{"compound": "H-terminated Si(001)-(2×1)", "system": "reaction SiCl2(g) + H* → SiHCl2* (insertion in a surface bond) at a surface Ge atom next to Ge, surface cell area 2.36 nm²", "method": "r2SCAN+rVV10", "new Si-Ge bond length in the product [Å]": 2.38, "new Si-H bond length in the product [Å]": 1.48}